DFT (r2SCAN) predicts that the terbium cobalt iodide Tb2Co2I [P6_3/mmc] has an abs(ms) on Co (SOC, no 4f moments) of 1.67 μ_B and a total spin moment without the 4f contribution (with SOC) of 2.82 μB per formula unit.

r2SCAN+rVV10 predicts that the potassium holmium protactinium sulfide K2Ho2PaS6 [C2/m] has an abs(ms) on Pa (SOC, no 4f moments) of 0.87 μ_B and a total spin moment without the 4f contribution (with SOC) of 0.95 μB per formula unit.

DFT (r2SCAN) predicts that the sodium praseodymium osmium oxide NaPr2OsO6 [P2_1/c] has an abs(ms) on Os (SOC, no 4f moments) of 1.34 μ_B.

r2SCAN+U gives the radium samarium manganese oxide RaSm2Mn2O7 [I4/mmm] an abs(ms) on Mn (SOC, no 4f moments) of 3.49 μ_B and a total spin moment without the 4f contribution (with SOC) of 8.00 μB per formula unit.

r2SCAN+U predicts that Er2Cu(SO4)2(TeO3)2 [P-1] has an abs(ms) on Cu (SOC, no 4f moments) of 0.75 μ_B.

DFT (r2SCAN) gives the erbium protactinium oxide ErPa4O10 [I4/m] an abs(ms) on Pa (SOC, no 4f moments) of 0.42 μ_B and a total spin moment without the 4f contribution (with SOC) of 2.18 μB per formula unit.

DFT (r2SCAN) predicts that SmNpN2Te [P2_1/m] has an abs(ms) on Np (SOC, no 4f moments) of 1.73 μ_B, an abs(ms) on N (SOC, no 4f moments) of 0.14 μ_B and a total spin moment without the 4f contribution (with SOC) of 1.91 μB per formula unit.

DFT (r2SCAN) predicts that Ba3Ho2Cu2PtO10 [C2/m] has an abs(ms) on Cu (SOC, no 4f moments) of 0.61 μ_B.

r2SCAN+U gives Tb2Co(SO4)2(TeO3)2 [P-1] an abs(ms) on Co (SOC, no 4f moments) of 2.63 μ_B and a total spin moment without the 4f contribution (with SOC) of 3.00 μB per formula unit.

r2SCAN+rVV10 predicts that the rubidium promethium plutonium telluride Rb2PmPuTe4 [P2/m] has an abs(ms) on Pu (SOC, no 4f moments) of 4.80 μ_B.

r2SCAN+rVV10 gives the thallium thulium neptunium sulfide Tl3Tm3NpS8 [R-3m] an abs(ms) on Np (SOC, no 4f moments) of 2.80 μ_B.

r2SCAN+rVV10 gives K3SmU2S6 [C2/m] an abs(ms) on U (SOC, no 4f moments) of 2.38 μ_B and a total spin moment without the 4f contribution (with SOC) of 5.75 μB per formula unit.